Calculated properties

formula & space group & system & method & remark & result \\
\hline
Cr$_{3}$Sn & Pm$\bar{3}$n & in the Cr$_{3}$Al lattice & r2SCAN & - & magnetic moment 0.00 μB per atom \\
ZrTiGeSi$_{3}$ & C2 & - & PBEsol & - & density of states within about 0.2 eV of the Fermi level 0.356 states/eV per atom \\
Pb2VO4 & I4/mmm & - & HSE06 & - & magnetic moment 0.14 μB per atom \\
Pt$_{7}$Mn$_{4}$ & P$\bar{1}$ & - & PET-OMat-S (machine-learned potential) & not the ground state & formation energy -0.31 eV per atom \\
YTaN$_{2}$O & Pmc2$_{1}$ & at p = 10 GPa & MACE-MPA-0 (machine-learned potential) & - & volume 12.2 Å³ per atom \\
KVHFCl$_{2}$ & Pmmm & - & PBEsol & - & lattice constant a 3.648 Å; lattice constant b 3.832 Å; lattice constant c 8.062 Å; density 2.666 g/cm³; mean distance to the nearest neighbour 2.232 Å \\
Hg$_{2}$TeS & P4/mmm & - & r2SCAN & - & formation energy 0.01 eV per atom \\
Cs5AuO2Se & P4/mmm & - & r2SCAN & - & calculated band gap 1.41 eV \\